Calculated properties

In experiments on Ge (cubic, Fd-3m), the work function is 4.8 eV (300 K). vdW-DF2 gives the (101̄1) facet of Ge (germanium) (space group P6₃/mmc, no. 194) (9.3 Å film) an E_vac − EF of 4.36 eV. GGA-PBE predicts that a (100) film of IrRh5 (about 13 Å thick ({111} on the underlying cubic axes), with Cu for the outermost Rh) has an E_vac − EF of 4.80 eV. GGA-PBEsol gives a thin (110)-oriented layer of NiW (about 9 Å thick) an E_vac − EF of 4.49 eV. GGA-PBEsol gives the (100) facet of HfTa₂O₆ (space group I4/mmm, no. 139) (5.3 Å film) an E_vac − EF of 3.04 eV.